First-principles data

Ca1 O8 V3 (#11)
functional: DFT (PBEsol)
formation energy: -2.5 eV/atom

Hf1 Mo4 N2 Si1 (#187)
functional: r2SCAN meta-GGA
formation energy: -0.1 eV/atom

Hf1 O8 Si1 Sn2 (#59)
functional: r2SCAN meta-GGA
formation energy: -2.6 eV/atom

Ag1 Co1 Cu1 W1 (#216)
functional: DFT-LDA
remark: doubtful: it includes the strain energy of another functional's geometry
formation energy: 0.6 eV/atom

Ag4 Au1 (#87)
functional: DFT-LDA
remark: doubtful: it includes the strain energy of another functional's geometry
formation energy: 0.0 eV/atom

As1 Nb1 (#63)
functional: DFT (PBEsol)
formation energy: -0.7 eV/atom

V3CdN2 (P63/mmc)
functional: SevenNet-0 (machine-learned potential)
formation energy: -0.7 eV/atom

TaCo4Cu (F-43m)
functional: r2SCAN meta-GGA
remark: doubtful: it includes the strain energy of another functional's geometry
formation energy: 0.0 eV/atom

HfTi3Bi2P2 (P3m1)
functional: DFT-LDA
formation energy: -0.9 eV/atom

Cr1 O8 Rb1 Se2 (#147)
functional: DFT (PBEsol)
formation energy: -1.2 eV/atom

Bi1 F6 Tl1 (#148)
functional: TM
remark: doubtful: it includes the strain energy of another functional's geometry
formation energy: -2.2 eV/atom

C$_{28}$H$_{14}$S$_{2}$ (#2)
functional: rVV10
remark: doubtful: the cell isn't fully relaxed
formation energy: -0.1 eV/atom